Computed values

| Formula | Case | Functional | Remark | Result |
|---|---|---|---|---|
| polar orthorhombic O2Zr | La incorporated on the Zr sublattice | DFT-HSE06 | not checked against measurements | highest stable charge 1 e; lowest stable charge -1 e |
| the hcp Ru(0001) / 7 atomic planes of Ta-terminated rock-salt TaN(111) / 3 atomic planes of hcp Ru(0001) / fcc Cu(111) junction | listed from the bottom up, matched at 12:9:12:13 surface cells, strained by up to 1.4%, each crystal's close-packed rows turned from the last one's by 30° then 30° then 16° | RPBE | the same calculation in r2SCAN missed its lab check; an idealized interface; a lower structure may exist | work of adhesion (between the lower Ru and the TaN) 5.06 J/m²; work of adhesion (between the TaN and the Ru) 4.96 J/m²; work of adhesion (between the Ru and the upper Cu) 2.61 J/m² |
| addition reaction WOF4 + H2O → W(OH)2F4 in the gas phase | - | ωB97X-D3(BJ) | - | Hirshfeld charge on the W in the product 0.93 e |
| InGaZnO4 quenched into the amorphous state at 3 K ps⁻¹ | O atom (bonded to 2 In and 1 Zn; 2.50 Å from the defect) at an O vacancy (charge 0; the missing O was bonded to 2 In, 1 Ga and 1 Zn; nearest metals Ga at 1.5 Å, Zn at 1.8 Å, In at 2.0 Å, In at 2.5 Å and Zn at 3.3 Å) | DFT-r2SCAN | not checked against measurements; a learned potential made the glass; with the core hole its sign may differ | initial-state O 1s binding-energy shift (relative to its element's mean in the defect-free film) -0.10 eV; initial-state O 1s binding-energy shift (relative to the same atom without the defect) 0.14 eV |
| hydroxylated α-Al2O3(0001), with 15.3 bridging OH per nm² | reaction O-AlMe(OiPr)* → O-AlHMe* + Me2C=O (β-hydride elimination; following O-H* + AlMe2(OiPr) → O-AlMe(OiPr)* + CH4; the grafted Al is bonded to one O and one OH of the surface), 1.37 nm² cell | rev-vdW-DF2//r²SCAN+rVV10 | not checked against measurements; a lower path may exist | activation barrier 2.23 eV; reverse barrier (from the adsorbed products) 0.48 eV; overall barrier (largest rise from any state to a later one, desorption included) 2.35 eV |
| BH3 adsorbed on Rh(111) precovered with 1.9 acac per nm² | 1.57 nm² cell, acac: acetylacetonate | RPBE//rev-vdW-DF2 | the same calculation in rev-vdW-DF2 missed its lab check on clean surfaces | adsorption energy (negative if bound) -1.83 eV |
| CHC adsorbed on Si-terminated Mo5Si3(110) | - | RPBE//rev-vdW-DF2 | the same calculation in rev-vdW-DF2 missed its lab check | formation energy (against CH4(g) and H2(g)) 3.45 eV |
| Ir(111), with a quarter layer of O in fcc hollows (2×2) | C atom (in C3H5O; bonded to 3 H and C) of reacted EtCOOH (split into C3H5O (on Ir and O) and OH (on Ir)), coverage 0.98 per nm² | r²SCAN ΔSCF on r²SCAN+rVV10 geometries | not checked against measurements; other products may be lower | initial-state part of the C 1s shift (relative to C bonded to 3 H and C in gaseous EtCOOH, after adding the adsorbate-free surface's work function) 0.56 eV |
| monolayer NbOBr2 in the NbOI2 structure | biaxial strain of +1%, optimized from a polar starting geometry | HSE06 on r²SCAN+rVV10 geometries | not checked against measurements | in-plane 2D polarization 157 pC/m; effective charge of a metal atom over its polar displacement 9.2 e |
| rutile (100) TiO2/HfO2 SL | alternating 5 and 1 cation planes, zero stress, space group P2 | r²SCAN+rVV10 | not checked against measurements; the rutile cell can't hold a distortion that may lower it | share of O in the valence band edge 0.98; share of Ti in the conduction band edge 0.94 |
| gas-phase ion-pair formation e⁻ + Ta(NtBu)F → TaF⁻ + NtBu⁺ (rearranged) + e⁻ | - | PBE0-D3(BJ)//ωB97X-D3(BJ) | not checked against measurements | thermochemical threshold energy at 0 K 11.15 eV |
| GeH3⁺ + SH⁻ channel in the electron-impact ion-pair dissociation of gas-phase GeH3(SH) | - | ωB97M-V//ωB97X-D3(BJ) | not checked against measurements | thermochemical threshold energy at 0 K 8.91 eV |
| a perfect crystal of bcc Mo | pulled normal to (112) at 0 K with the lateral lattice held and no shear, in its smallest cell, which allows no slip, tension positive | DFT-r2SCAN | - | normal stress (at 34.5% strain) 44.3 GPa; normal stress (at 35.25% strain) 44.3 GPa; normal stress (at 36% strain) 44.2 GPa; normal stress (at 39% strain) 43.9 GPa; normal stress (at 42% strain) 43.5 GPa |
| electron-induced loss of a singly charged chlorine cation from gas-phase TaFCl2 leaving neutral TaFCl and 2 free electrons | - | CCSD(T)//ωB97X-D3(BJ) | not checked against measurements; a ground state's spin is unsure | thermochemical threshold energy at 0 K 17.75 eV |
| Σ25 (430)[001] symmetric tilt grain boundary in fluorite NiSi2 | - | r²SCAN + Landauer transport | this method missed its lab check on pure metals' clean boundaries; the boundary changed form in its last relaxation; may not be converged | specific resistance 2.81 fΩ m²; mean electron reflection probability 60.2 %; Landauer conductance per area 0.2142 ×10¹⁵ S/m² |
| atomic F adsorbed on bare W(110) | coverage 0.88 per nm² | r²SCAN+rVV10 | - | deformation energy of the surface 0.12 eV; interaction energy of the deformed adsorbate and surface -5.11 eV; nonlocal dispersion term of the adsorption energy -0.09 eV; zero-point energy change on adsorption 0.04 eV; highest harmonic wavenumber of the adsorbate 417 cm-1 |